First-principles data

dissociation of adsorbed CH$_3$C(CH$_2$)CC(CH$_2$)CH$_3$ into adsorbed CH$_3$C(CH)CC(CH$_2$)CH$_3$ and H on Ru(10$\bar{1}$1); RPBE//rev-vdW-DF2; barrier height from the adsorbed reactant to the transition state: 0.27 eV
dissociation of adsorbed CH$_2$CHCH$_2$ into adsorbed CH$_2$CHCH and H on Mo(110); RPBE//rev-vdW-DF2; barrier height from the adsorbed reactant to the transition state: 0.57 eV